Simulation summary

pyrophanite (MnTiO3); Boltzmann equation in the hybrid HSE06; share of the lattice thermal conductivity that is tunnelling between modes at 300 K by the Boltzmann equation in HSE06 7.60 %; mean width of the phonons, as a share of their frequency, in HSE06 at 300 K 2.9 %
MnSn(PO4)2 (P2_1/m); r²SCAN, with a whole hole; cross-section at the first peak of the P K edge with a whole hole 0.671 Mb; first peak of the P K edge with a whole hole 2152.33 eV; first inflection of the P K edge with a whole hole 2151.2 eV; tallest peak of the P K edge with a whole hole 2152.3 eV
Li2CoTi3(PO4)6 (R3); r²SCAN+U (remark: the magnetic order is undecided); largest atomic moment 3.08 μB; magnetisation 0.13 T; size of the spin polarisation at Fermi level 84 %; lead of parallel spins over the best other order 2 meV per magnetic atom
silver cadmium tin telluride (Ag2CdSnTe4) (I-4), temperature: 900, bands: hse06, carriers: electrons, doping: 19; AMSET without the carriers' screening of phonons (r²SCAN's bands fitted to HSE06's, with spin-orbit coupling); share of polar phonons in the pure crystal's scattering of electrons at 900 K 88 %; rate at which polar phonons scatter electrons in the pure crystal at 900 K 46.8 per ps; Seebeck coefficient with 10¹⁹ electrons per cm³ at 900 K by AMSET -205 μV/K
Sc2Se2S (C2/m); HSE06; volume 23 Å³ per atom
layered hexagonal MgMoN2; MPB, on r²SCAN with the gap of HSE06 (remark: the shortest wavelength that was tried); shortest wavelength at which a waveguide's dispersion is anomalous 1130 nm
SnS2O6F2 (P21/c), (10-2) surface; r²SCAN; surface energy 0.1 J/m²
stannite-type CuZn2GaSe4; an optimally tuned hybrid (PBE-based); tuned share of exact exchange at short range 32.9 %; spread of the Wannier function that it's tuned on 2.36 Å²